Task: estimate the PW91 result for WMoO6 (Fm-3m) (remark: doubtful: the gap is so narrow that the bands may be crossed or inverted).
Answer: computed direct band gap 0.080 eV

Task: estimate the DFT (LDA) result for monoclinic indium gallium aluminum nitride InGa4AlN6 (Cm, no. 8) (-1% [100] uniaxial strain).
Answer: computed direct band gap 1.778 eV